DFT results

revPBE run on BC2O in Pmm2 (remark: doubtful: it relaxed to a cell whose proportions differ from the given one's by over 8%) finished: density of states within about 0.2 eV of the Fermi level = 0.170 states/eV per atom, mean Fermi velocity = 6.015 10⁵ m/s
DFT-PBEsol run on Al3As2Sb in I-4m2, no. 119, +2% biaxial strain in the (001) plane finished: theoretical band gap = 0.94 eV
PBE0 run on tetragonal BaTiO3 in P4mm finished: theoretical smallest direct gap = 4.408 eV; vs lab value: smallest direct gap 3.05 eV (298 K, optical absorption)
PBE+U run on olivine-type lithium manganese arsenate finished: volume = 12.1 Å³/atom
EAM (force field) run on Pd2Fe3 in I4/mmm finished: volume = 12.7 Å³/atom
DFT-r2SCAN run on NaNCO in R3m, no. 160 finished: static permittivity = 4.1
DFT-PBEsol run on cubic Laves phase Ni2La, -4.5% biaxial strain in the (001) plane finished: theoretical band gap = 0.00 eV; vs lab value: unstrained Ni2La (phase not stated): band gap 0 eV (a metal, no gap)
DFT-PBE run on Cr5Te8 in P-3m1, no. 164 finished: lattice constant a = 7.870 Å, lattice constant c = 6.169 Å, density = 6.427 g/cm³, mean distance to the nearest neighbour = 2.729 Å, shortest distance from Cr to its first shell of neighbours = 2.713 Å, longest distance from Cr to its first shell of neighbours = 3.084 Å